Simulation summary

Task: estimate the r2SCAN+rVV10 result for orthorhombic TlAgTe(100) grown on cubic MgSc2S4(100).
Answer: work of separation (WoS) 0.81 J/m2, minimum interfacial distance 2.59 Å and potential step due to the interface dipole -1.61 eV